Simulation summary

Calculations on a surface Al atom (bonded to 6 Ni and 4 Al, and to C of the adsorbate; level with the adsorbate-free surface's top heavy atom) beside reacted InMe3 (split into C2H6In (on Al and Ni) and CH3 (on Al and Ni)) on bare, unpassivated (110) NiAl (surface coverage 1.08 nm⁻²) with r2SCAN+rVV10 (remark: other products may be lower) yield a shortest bond length Al-Ni of 2.44 Å, a longest bond length Al-Ni of 2.52 Å, a shortest bond length Al-Al of 2.85 Å, a longest bond length Al-Al of 2.97 Å and a bond length Al-C (to the adsorbate) of 2.16 Å.